When CoNi4Pt [C2/m] is calculated with EAM (force field), the lowest optical phonon at the zone centre (negative if imaginary) is 119.5 cm⁻¹.